First-principles data

| Compound | Symmetry | System | Method | Remark | Result |
|---|---|---|---|---|---|
| Sr3ScTi2O9 | P-3m1 | La substituting for Sr (site 2 of 2), 1 in 6 | BEEF-vdW | - | density of states within about 0.4 eV of the Fermi level 0.374 states/eV per atom |
| monoclinic arsenic(III) selenide | P2_1/c | I on the Se site (site 2 of 3), 1 out of 24 | r2SCAN+rVV10 | doubtful: it includes the strain energy of another functional's geometry | substitution energy 0.49 eV |
| Ni2AgSi | - | (110) surface slab, thickness t ≈ 8 Å (ordered-cell indices) | r2SCAN meta-GGA | - | work function 4.54 eV |
| rhombohedral Ti2WCo9 | R3m | neutral Ti antisite on the Co site (site 2 of 3), 36-atom host supercell, chemical potentials taken from the elemental phases | HSE06 hybrid DFT | doubtful: it includes the strain energy of another functional's geometry | formation energy -0.94 eV |
| tetragonal WRhPt | I4mm | (100) slab, film 6.9 angstroms in thickness | MS-PBEl | doubtful: it includes the strain energy of another functional's geometry | surface energy 2.93 J/m² |
| ScSiSe3 | - | sheet | r2SCAN meta-GGA | - | theoretical widest gap near the Fermi level 1.649 eV; theoretical gap between filled and empty levels 1.649 eV |
| orthorhombic HfSn2GeO8 | Immm | (001) slab, film 10.0 angstroms in thickness | HSE06 hybrid DFT | - | theoretical band gap 2.63 eV |
| Co2NiCu3Al6 | Cm | - | AM05 | - | density of states within about 0.4 eV of the Fermi level 0.368 states/eV per atom |